- amorphous SiO2 with 4.1 F per nm², MoCl5 adsorbed, 1.45 nm² cell: r²SCAN+rVV10 (remark: not checked against measurements; one patch of a glass that a learned potential made; the slab has a lower form) molecular E_ads, negative for exothermic adsorption -0.67 eV